DFT results

Po2Bi2S, freestanding sheet; r2SCAN+D4; VBM depth below vacuum 5.1 eV
ZrSeHI, freestanding sheet, two layers, parallel, Se over Zr; rev-vdW-DF2 (remark: doubtful); VBM depth below vacuum 3.2 eV
Ag2BrI, freestanding sheet, two layers, turned 180°, I over Ag; DFT (LDA) (remark: doubtful); VBM depth below vacuum 6.2 eV
SiP, sheet; DFT (r2SCAN); VBM depth below vacuum 6.2 eV
PbZnSe2, freestanding sheet; HSEsol (remark: doubtful); VBM depth below vacuum 3.5 eV
scandium sesquiselenide (Sc2Se3), freestanding sheet, two layers, parallel, Se over Se; DFT (LDA); VBM depth below vacuum 6.5 eV
NbS2H, sheet, two layers, parallel, S over H; r2SCAN+rVV10; VBM depth below vacuum 6.5 eV